According to r2SCAN+U, Gd2W4O15 [P21/c] has a free path beyond which half of the heat is carried at 300 K by the Boltzmann equation in r2SCAN+U of 16.9 nm and a share of the heat-carrying phonons' scattering that is by four-phonon collisions at 300 K by the Boltzmann equation in r2SCAN+U of 31.5 %. According to r2SCAN+U, monoclinic SrFe<sub>2</sub>Se<sub>4</sub>O<sub>12</sub> [P2/m] has a free path beyond which half of the heat is carried at 300 K by the Boltzmann equation in r2SCAN+U of 26.3 nm and a share of the heat-carrying phonons' scattering that is by four-phonon collisions at 300 K by the Boltzmann equation in r2SCAN+U of 13.5 %. At the r2SCAN+U level, orthorhombic Nb<sub>2</sub>NiO<sub>6</sub> [Pbcn] shows a free path beyond which half of the heat is carried at 300 K by the Boltzmann equation in r2SCAN+U of 39.1 nm and a share of the heat-carrying phonons' scattering that is by four-phonon collisions at 300 K by the Boltzmann equation in r2SCAN+U of 3.0 %. At the r2SCAN+U level, tetragonal NiMg<sub>30</sub>YO<sub>32</sub> [P4/mmm] shows a free path beyond which half of the heat is carried at 300 K by the Boltzmann equation in r2SCAN+U of 339.5 nm and a share of the heat-carrying phonons' scattering that is by four-phonon collisions at 300 K by the Boltzmann equation in r2SCAN+U of 3.4 %. At the r2SCAN+U level, NiSeO4 [Cmcm] shows a free path beyond which half of the heat is carried at 300 K by the Boltzmann equation in r2SCAN+U of 38.4 nm, a share of the heat-carrying phonons' scattering that is by four-phonon collisions at 300 K by the Boltzmann equation in r2SCAN+U of 4.2 % and a rise in the lattice thermal conductivity in r2SCAN+U at 300 K with one isotope of each element of 1.64 %. According to r2SCAN+U, Sr2CuTeO6 [I4/m] has a free path beyond which half of the heat is carried at 300 K by the Boltzmann equation in r2SCAN+U of 11.8 nm and a share of the heat-carrying phonons' scattering that is by four-phonon collisions at 300 K by the Boltzmann equation in r2SCAN+U of 13.0 %. At the r2SCAN+U level, triclinic Tl<sub>2</sub>Cu<sub>3</sub>Se<sub>6</sub>O<sub>18</sub> [P-1] shows a free path beyond which half of the heat is carried at 300 K by the Boltzmann equation in r2SCAN+U of 18.6 nm and a share of the heat-carrying phonons' scattering that is by four-phonon collisions at 300 K by the Boltzmann equation in r2SCAN+U of 13.0 %. At the r2SCAN+U level, tetragonal VNbMg<sub>30</sub>O<sub>32</sub> [P4/mmm] shows a free path beyond which half of the heat is carried at 300 K by the Boltzmann equation in r2SCAN+U of 137.8 nm and a share of the heat-carrying phonons' scattering that is by four-phonon collisions at 300 K by the Boltzmann equation in r2SCAN+U of 3.3 %. According to r2SCAN+U, triclinic MoHf<sub>2</sub>O<sub>6</sub> [P-1] has a free path beyond which half of the heat is carried at 300 K by the Boltzmann equation in r2SCAN+U of 73.8 nm and a share of the heat-carrying phonons' scattering that is by four-phonon collisions at 300 K by the Boltzmann equation in r2SCAN+U of 2.3 %. According to r2SCAN+U, triclinic TaNiO<sub>3</sub> [P-1] has a free path beyond which half of the heat is carried at 300 K by the Boltzmann equation in r2SCAN+U of 68.3 nm and a share of the heat-carrying phonons' scattering that is by four-phonon collisions at 300 K by the Boltzmann equation in r2SCAN+U of 4.6 %. At the r2SCAN+U level, tetragonal TiCrPdO<sub>6</sub> [P4<sub>2</sub>nm] shows a free path beyond which half of the heat is carried at 300 K by the Boltzmann equation in r2SCAN+U of 37.9 nm and a share of the heat-carrying phonons' scattering that is by four-phonon collisions at 300 K by the Boltzmann equation in r2SCAN+U of 5.9 %. At the r2SCAN+U level, monoclinic Zn<sub>3</sub>Ni<sub>3</sub>As<sub>4</sub>O<sub>16</sub> [P2<sub>1</sub>/c] shows a free path beyond which half of the heat is carried at 300 K by the Boltzmann equation in r2SCAN+U of 18.0 nm and a share of the heat-carrying phonons' scattering that is by four-phonon collisions at 300 K by the Boltzmann equation in r2SCAN+U of 11.8 %.